Simulation summary

Task: estimate the HSE06 result for an O vacancy near the interface of amorphous SiO2 on amorphous InGaZnO4 (6.4 Å into the amorphous InGaZnO4 from interface 1, total charge 0, reaction: the O vacancy + H2 → 2 H on its cations) (remark: one path at one site in one model; the reactants have a lower arrangement; not checked against measurements).
Answer: forward barrier 0.21 eV and reaction energy (final less initial state) -1.12 eV

Q: What does r2SCAN give for oxygen vacancy near the a-HfO2/a-In3GaZn2O8 interface (2.0 Å into the amorphous HfO2 from interface 1, total charge +2, reaction: H in the O vacancy + H on a nearby anion → the vacancy + H2) (remark: one path at one site in one model; not checked against measurements)?
A: The forward barrier is 0.47 eV, the reverse barrier is 0.25 eV and the reaction energy (final less initial state) is 0.22 eV.

Q: What does HSE06 give for an ordinary near-interfacial Si–Si bond in a SiO2-on-Si0.75Ge0.25(001) stack (Si0.75Ge0.25 strained to a_∥ = a_Si) (1.6 Å into the Si0.75Ge0.25 from interface 1, total charge +1, reaction: Si-H-Si → Si-Si + H on a nearby anion) (remark: one path at one site in one model; not checked against measurements)?
A: The forward barrier is 1.45 eV.

Task: estimate the LC-ωPBE result for silicon dangling bond backed by one germanium, one oxygen and one silicon atom near the interface of HfO2/SiO2 on Si0.5Ge0.5(001) strained to the silicon lattice (0.7 Å into the Si0.5Ge0.5 from interface 1, the upper (001) face of Si0.5Ge0.5 against SiO2, total charge 0, reaction: Si• + H2 → Si-H + H) (remark: one path at one site in one model; the released atom ends up bonded, not free; the same calculation in HSE06 missed its lab check).
Answer: forward barrier 1.20 eV, reverse barrier 1.03 eV and reaction energy (final less initial state) 0.17 eV

Q: What does HISS give for a Si dangling bond (backed by two O and one Si) near the interface of SiO2 on Si(110) (1.4 Å into the amorphous SiO2 from interface 1, total charge 0, reaction: Si• + H2 → Si-H + H) (remark: one path at one site in one model; the released atom ends up bonded, not free; the same calculation in HSE06 missed its lab check)?
A: The forward barrier is 0.81 eV, the reverse barrier is 0.74 eV and the reaction energy (final less initial state) is 0.07 eV.

Task: estimate the RPBE result for oxygen vacancy near the a-HfO2/a-InGaZn4O7 interface (0.6 Å into the amorphous InGaZn4O7 from interface 1, total charge 0, reaction: the O vacancy + H2 → 2 H on its cations) (remark: one path at one site in one model; the H2 is bound to the site; the reactants have a lower arrangement; not checked against measurements).
Answer: forward barrier 0.05 eV

Q: What does HSE06 give for ordinary oxygen site in the vicinity of the interface of amorphous HfO2 on amorphous InGaZnO4 (0.8 Å into the amorphous HfO2 from interface 1, total charge +1, reaction: O-H → H on another O, sought towards the channel's middle) (remark: one path at one site in one model; may include a change elsewhere in the stack; not checked against measurements)?
A: The forward barrier is 0.25 eV.

Q: What does HISS give for oxygen vacancy near the a-Al2O3/a-InGaZn4O7 interface (5.1 Å into the amorphous Al2O3 from interface 2, total charge +1, reaction: H in the O vacancy → the vacancy + H on a nearby anion) (remark: one path at one site in one model; may include a change elsewhere in the stack; not checked against measurements)?
A: The forward barrier is 2.78 eV, the reverse barrier is 1.08 eV and the reaction energy (final less initial state) is 1.70 eV.

Task: estimate the HISS result for AsGaIn≡As• near Al2O3 on As-terminated In0.5Ga0.5As(001) (1.3 Å into the In0.5Ga0.5As from interface 1, the upper As-terminated (001) face of In0.5Ga0.5As against Al2O3, total charge 0, reaction: As• + H2O → As-OH + H) (remark: one path at one site in one model; the released atom ends up bonded, not free; an end point may not be fully relaxed; may include a change elsewhere in the stack; more than one step, with one saddle converged; the path dips below its start; not checked against measurements).
Answer: forward barrier 2.21 eV

Q: What does r2SCAN give for a Si dangling bond back-bonded to three N atoms near the interface of Si3N4 on the polar faces of Al0.25Ga0.75N (5.1 Å into the amorphous Si3N4 from interface 2, the N face, (000-1), of Al0.25Ga0.75N against Si3N4, total charge 0, reaction: Si• + HF → Si-F + H) (remark: one path at one site in one model; the start was held apart, and is no minimum; a higher saddle may be missing; more than one step, with one saddle converged; the path dips below its start; not checked against measurements)?
A: The forward barrier is 0.15 eV.

Task: estimate the r2SCAN result for O vacancy close to the Si(001)/Si4O5N2 interface (4.7 Å into the amorphous Si4O5N2 from interface 1, total charge 0, reaction: among the atoms of Si-Si + H2, a step that breaks H-H and forms Si-H and Si-H) (remark: one path at one site in one model; a more direct path may be much lower; may include a change elsewhere in the stack; not checked against measurements).
Answer: forward barrier 1.17 eV and reverse barrier 3.81 eV

Task: estimate the r2SCAN result for an O vacancy near the interface of amorphous HfO2 on amorphous SiO2 (0.6 Å into the amorphous HfO2 from interface 2, total charge +1, reaction: H in the O vacancy → the vacancy + H on a nearby anion) (remark: one path at one site in one model; an end point may not be fully relaxed; more than one step, with one saddle converged; the path dips below its start; not checked against measurements).
Answer: forward barrier 1.97 eV